Simulation summary

Hg2ZnCd3S2Se4 (space group P1) / LDA (remark: doubtful: it includes the strain energy of another functional's geometry) / mixing enthalpy with respect to Cm HgZn2SSe2 and Cm HgCd2SSe2: 2.625 meV atom⁻¹